| crystal | theory | remark | log10(k_1/s⁻¹), forward step, T = 200 °C | log10(k_1/s⁻¹), forward step, T = 300 °C | log10(k_1/s⁻¹), forward step, T = 400 °C | log₁₀(k_−1/s⁻¹), reverse step, per site with θ = 1 for each reacting adsorbate, T = 300 °C |
|---|---|---|---|---|---|---|
| surface reaction Ta(NH2)Br2* → TaBr2* + NH2* on the N termination of ε-phase TaN(10-11) | harmonic transition-state theory on optB88-vdW//rev-vdW-DF2 | the same calculation in rev-vdW-DF2 missed its lab check on barriers | 4.9 | 6.3 | 7.2 | 4.4 |
| MoH2(a) → MoH(a) + H(a) on the Mo(111) facet | harmonic transition-state theory on rev-vdW-DF2 | this method missed its lab check on barriers | 10.2 | 10.7 | 11.1 | 11.6 |